DFT results

Ta3W2SiB2 (I4cm, No. 108) by r2SCAN → ΔHf -0.58 eV atom⁻¹
ScNbBC (Cmcm, No. 63) by r2SCAN → ΔHf -0.69 eV atom⁻¹
anatase HfO2 (I41/amd, No. 141) by r2SCAN → ΔHf -3.77 eV atom⁻¹ [measured: HfO2 (phase not stated): formation enthalpy = -1113 kJ/mol (298 K)]
Sc3ZrO (P4/mmm) by r2SCAN → ΔHf -1.18 eV atom⁻¹